ZnGa2GeO6 [P-6m2]
functional: DFT-r2SCAN
theoretical electronic band gap: 0.0 eV

CdSnGePAs [P1]
functional: DFT (LDA)
theoretical electronic band gap: 0.0 eV

C5H8NO3PS [P21/c], P = 1.5 GPa
functional: r2SCAN+D3(BJ)
theoretical electronic band gap: 2.8 eV

MoF6 [Im-3m], P = 6 GPa
functional: DD-r2SCANH
theoretical electronic band gap: 9.0 eV

BaSrLaTaO6 [Cm], -3% [001] uniaxial strain
functional: sX-LDA
theoretical electronic band gap: 4.8 eV

Hf3TaSiGe [Aem2]
functional: DFT-HSE06
theoretical electronic band gap: 0.0 eV

Zr2SiGeO8 [I-4m2]
functional: SCAN+rVV10
theoretical electronic band gap: 5.2 eV

LaNi7O12 [Im-3], at 9 GPa
functional: DFT-HSE06
theoretical electronic band gap: 0.0 eV

Lu3Rh2Pt [P4/mmm]
functional: DFT-HSE06
theoretical electronic band gap: 0.0 eV

NbMn2Ga [Fm-3m], AFM, alternating (111) planes
functional: AM05
theoretical electronic band gap: 0.0 eV

LiLuS2 [R-3m], -4.5% equibiaxial strain in (0001), other strain components zero
functional: DFT (LDA)
theoretical electronic band gap: 1.1 eV

K2PdSe2 [Cmc21], with the lattice vectors of K2PdS2
functional: DFT-HSE06
theoretical electronic band gap: 2.1 eV

YAgCuSn [F-43m], with the lattice vectors of YAgCuPb
functional: DFT-HSE06
theoretical electronic band gap: 0.0 eV

SbSeI [Pnma], +1.5% equibiaxial strain in (001)
functional: r2SCAN+D3(BJ)
theoretical electronic band gap: 1.6 eV
lab value: unstrained SbSeI (SbSI type, Pnma): band gap 1.61 eV

TiMoIrO9 [P4mm]
functional: optB88-vdW+U
theoretical electronic band gap: 0.0 eV

C4H6I2N2Zn [Cmcm], P = 8 GPa
functional: rVV10
theoretical electronic band gap: 2.6 eV

Cu4Ga4SeSTe6 [Pm]
functional: DFT-PBEsol
theoretical electronic band gap: 0.0 eV

zinc blende ZnTe, +3.38% shear, axes [110] and [001]
functional: DD-PBE0
theoretical electronic band gap: 1.7 eV
lab value: unstrained ZnTe (zinc blende, F-43m): band gap 2.25 eV

MgTiAg4 [Cmmm], +1.5% [100] uniaxial strain
functional: DFT-PBEsol
theoretical electronic band gap: 0.0 eV

Co6NiTa2Sn2 [P3m1]
functional: DFT-PBEsol
theoretical electronic band gap: 0.0 eV

C4H8Cl2N8Zn [P21/c], at 6 GPa
functional: DD-RSH-CAM
theoretical electronic band gap: 7.4 eV

NbW4 [I4/m]
functional: vdW-DF-cx
theoretical electronic band gap: 0.0 eV

Ti4Ru3 [R-3], on the lattice of Ti4Co3
functional: DFT-HSE06
theoretical electronic band gap: 0.0 eV

BaSrCo2O6 [P4/mmm], initial space group P4/m
functional: revTPSS
theoretical electronic band gap: 0.0 eV